Calculated properties

1. NbV$_4$W$_5$ (space group P4/mmm), (110) surface, 8.7 Å film: PBEsol work function 4.8 eV
2. YZn2Ga2 (space group I4/mmm), (100) surface, 12.1 Å film: HSE06 work function 4.1 eV
3. TiMo$_3$ (space group P2$_1$/m), (010) surface, 6.6 Å film: PBEsol work function 4.7 eV
4. Ca$_6$PdBi$_2$ (space group P-62m), (10-10) surface, 21.7 Å film: r²SCAN work function 2.8 eV
5. Pt$_2$Au, film, in (0001) orientation,, about 14 Å thick ({111} on the underlying cubic axes): r2SCAN+SOC work function 5.8 eV
6. ZrPd$_2$Cu (space group Pmmn), (100) surface, 9.1 Å film: vdW-DF3-opt1 work function 4.6 eV
7. Ga$_2$SnBi$_2$ (space group I4/mmm), (101) surface, 7.5 Å film: PBEsol+D3 work function 4.1 eV
8. Mg$_3$PtPd$_2$ (space group P4/mmm), (101) surface, 11.5 Å film: r2SCAN+SOC work function 3.7 eV